Simulation summary

DFT (r2SCAN) run on TiNi6Al (P4/mmm) finished: DOS within ~0.4 eV of E_F = 0.728 states/eV per atom